Compound  Symmetry  Case  experimental value  Method  Remark  Result
tetragonal CsRbNa2Se2  P4mm, No. 99  -  -  r2SCAN meta-GGA  -  average lattice thermal conductivity at room temperature 1.060 W m-1 K-1; phonon thermal conductivity perpendicular to the c-axis at room temperature 1.203 W m-1 K-1; c-axis lattice thermal conductivity at room temperature 0.774 W m-1 K-1; lattice thermal conductivity (κ_xx + κ_yy + κ_zz)/3 at room temperature with one isotope per element 1.064 W m-1 K-1
wurtzite AlSb  P63mc  -  AlSb (F-43m): thermal conductivity 0.56 W/(cm K), or 56 W/(m K), thermal conductivity 0.6 W/(cm K) (298 K, lattice part); AlSb (sphalerite, F-43m): thermal conductivity 60 W/(m K) (300 K)  PET-MAD-S 1.6 (machine-learned potential)  -  average lattice thermal conductivity at room temperature 48.66 W m-1 K-1; phonon thermal conductivity perpendicular to the c-axis at room temperature 48.40 W m-1 K-1; c-axis lattice thermal conductivity at room temperature 49.18 W m-1 K-1; lattice thermal conductivity (κ_xx + κ_yy + κ_zz)/3 at room temperature with one isotope per element 50.64 W m-1 K-1
cubic Mg3ZnO4  Pm-3m, No. 221  at 20 GPa  -  r2SCAN meta-GGA  -  average lattice thermal conductivity at room temperature 56.51 W m-1 K-1; lattice thermal conductivity (κ_xx + κ_yy + κ_zz)/3 at room temperature with one isotope per element 61.38 W m-1 K-1
2H-ScCuO2  P63/mmc  -  -  GGA-PBEsol  -  average lattice thermal conductivity at room temperature 16.92 W m-1 K-1; phonon thermal conductivity perpendicular to the c-axis at room temperature 14.91 W m-1 K-1; c-axis lattice thermal conductivity at room temperature 20.96 W m-1 K-1; lattice thermal conductivity (κ_xx + κ_yy + κ_zz)/3 at room temperature with one isotope per element 17.20 W m-1 K-1
Mg2PN3  Cmc21  +2% biaxial strain in the (100) plane  -  PET-OMat-S (machine-learned potential)  -  average lattice thermal conductivity at room temperature 20.99 W m-1 K-1; lattice thermal conductivity (κ_xx + κ_yy + κ_zz)/3 at room temperature with one isotope per element 21.50 W m-1 K-1
zinc blende ZnS  F-43m, No. 216  -  thermal conductivity 27 W/(m K) (m-ZnS grade)  r2SCAN meta-GGA  doubtful: two programs disagree under PBEsol  average lattice thermal conductivity at room temperature 33.75 W m-1 K-1; lattice thermal conductivity (κ_xx + κ_yy + κ_zz)/3 at room temperature with one isotope per element 38.42 W m-1 K-1
orthorhombic Al6As5Sb  C222, No. 21  at 2 GPa  -  PET-OMAD-S+D3(BJ) (machine-learned potential)  -  average lattice thermal conductivity at room temperature 30.57 W m-1 K-1; lattice thermal conductivity (κ_xx + κ_yy + κ_zz)/3 at room temperature with one isotope per element 30.81 W m-1 K-1
hexagonal GaAl2N3  P63mc, No. 186  -0.5% biaxial strain in the (0001) plane  -  PET-OMat-S (machine-learned potential)  -  average lattice thermal conductivity at room temperature 145.5 W m-1 K-1; phonon thermal conductivity perpendicular to the c-axis at room temperature 169.8 W m-1 K-1; c-axis lattice thermal conductivity at room temperature 96.90 W m-1 K-1; lattice thermal conductivity (κ_xx + κ_yy + κ_zz)/3 at room temperature with one isotope per element 153.0 W m-1 K-1
monoclinic PbSi3  C2/m, No. 12  -  -  GGA-PBEsol  doubtful: two programs disagree under PBEsol; metallic, and in good metals electrons carry most of the heat; the lattice part leaves out scattering by electrons, so may be too high  average lattice thermal conductivity at room temperature 10.90 W m-1 K-1; lattice thermal conductivity (κ_xx + κ_yy + κ_zz)/3 at room temperature with one isotope per element 11.09 W m-1 K-1
trigonal GaB2Sb3  P3m1, No. 156  -  -  PET-OMAD-S (machine-learned potential)  -  average lattice thermal conductivity at room temperature 26.24 W m-1 K-1; phonon thermal conductivity perpendicular to the c-axis at room temperature 31.66 W m-1 K-1; c-axis lattice thermal conductivity at room temperature 15.40 W m-1 K-1; lattice thermal conductivity (κ_xx + κ_yy + κ_zz)/3 at room temperature with one isotope per element 27.38 W m-1 K-1
IrSbS  Pca21  -  -  PET-OMAD-S (machine-learned potential)  -  average lattice thermal conductivity at room temperature 24.22 W m-1 K-1; lattice thermal conductivity (κ_xx + κ_yy + κ_zz)/3 at room temperature with one isotope per element 24.66 W m-1 K-1
rhombohedral Cd2Zn3Se5  R3m, No. 160  -  -  PET-OMAD-S (machine-learned potential)  -  average lattice thermal conductivity at room temperature 4.229 W m-1 K-1; phonon thermal conductivity perpendicular to the c-axis at room temperature 4.734 W m-1 K-1; lattice thermal conductivity (κ_xx + κ_yy + κ_zz)/3 at room temperature with one isotope per element 4.329 W m-1 K-1
rhombohedral B2AsP  R3m, No. 160  1 + 1 superlattice  -  r2SCAN meta-GGA  -  average lattice thermal conductivity at room temperature 364.9 W m-1 K-1; phonon thermal conductivity perpendicular to the c-axis at room temperature 410.4 W m-1 K-1; c-axis lattice thermal conductivity at room temperature 273.7 W m-1 K-1; lattice thermal conductivity (κ_xx + κ_yy + κ_zz)/3 at room temperature with one isotope per element 388.8 W m-1 K-1
MgZnO2  P-4m2  +1% biaxial strain in the (001) plane  -  r2SCAN meta-GGA  -  average lattice thermal conductivity at room temperature 32.31 W m-1 K-1; phonon thermal conductivity perpendicular to the c-axis at room temperature 37.12 W m-1 K-1; c-axis lattice thermal conductivity at room temperature 22.70 W m-1 K-1; lattice thermal conductivity (κ_xx + κ_yy + κ_zz)/3 at room temperature with one isotope per element 34.55 W m-1 K-1
trigonal K6OTe2  P-3m1, No. 164  -  -  r2SCAN meta-GGA  -  average lattice thermal conductivity at room temperature 0.817 W m-1 K-1; phonon thermal conductivity perpendicular to the c-axis at room temperature 0.802 W m-1 K-1; c-axis lattice thermal conductivity at room temperature 0.848 W m-1 K-1; lattice thermal conductivity (κ_xx + κ_yy + κ_zz)/3 at room temperature with one isotope per element 0.819 W m-1 K-1
trigonal ScInAlN3  P3m1, No. 156  -0.75% uniaxial strain along [1-100]  -  PET-MAD-S 1.6 (machine-learned potential)  -  average lattice thermal conductivity at room temperature 9.394 W m-1 K-1; phonon thermal conductivity perpendicular to the c-axis at room temperature 9.462 W m-1 K-1; c-axis lattice thermal conductivity at room temperature 9.258 W m-1 K-1; lattice thermal conductivity (κ_xx + κ_yy + κ_zz)/3 at room temperature with one isotope per element 9.401 W m-1 K-1
trigonal Na2PdC2  P-3m1, No. 164  -  -  r2SCAN meta-GGA  -  average lattice thermal conductivity at room temperature 5.459 W m-1 K-1; phonon thermal conductivity perpendicular to the c-axis at room temperature 1.947 W m-1 K-1; c-axis lattice thermal conductivity at room temperature 12.48 W m-1 K-1; lattice thermal conductivity (κ_xx + κ_yy + κ_zz)/3 at room temperature with one isotope per element 5.537 W m-1 K-1